Simulation summary

Crystal; Symmetry; Method; Remark; Hole mass (harmonic mean over directions) [m_e]
Na2HfO3; C2/c; TASK; doubtful; 3.245